Computed values

With PBEsol, we obtain for the (11-20) surface of CsBiF6 [R-3] (4.0 Å film) an electron affinity χ of 5.84 eV.
Calculations on a neutral W vacancy in WGeSi [I4mm] (27-atom cell, from the pure elements) with PBEsol yield an energy of formation of 2.40 eV.
Calculations on Ni2Cu2N [P4/mmm, tetragonal] with PBEsol (remark: doubtful) yield an electronic density of states near the Fermi level (within about 0.4 eV) of 0.677 states/eV per atom and a spin polarization around the Fermi energy of -23.73 %.
With LDA, we obtain for the (11-20) surface of Ga2NAs [P3m1] (7.1 Å film) (remark: doubtful: it includes the strain energy of another functional's geometry) a surface energy γ of 0.39 J/m².
With PBEsol, we obtain for the point defect S_N in δ′-niobium nitride [P6_3/mmc, hexagonal] (substitution level 1/18) an electronic density of states near the Fermi level (within about 0.4 eV) of 0.227 states/eV per atom.
With PW91, we obtain for the (11-20) surface of TiSiC2 [P3m1] (6.5 Å film) an ionisation energy of 4.29 eV.
With SevenNet-0 (machine-learned potential), we obtain for the (11-20) face of GaInSb2 [P3m1, trigonal] (6.6-Å-thick slab) a surface energy γ of 0.29 J/m².
Calculations on the point defect As_Se (next to 1 Hf and 2 Ti) in HfTiS2Se2 [Pm, monoclinic] (substitution level 1/8) with LDA yield an electronic density of states near the Fermi level (within about 0.4 eV) of 0.244 states/eV per atom.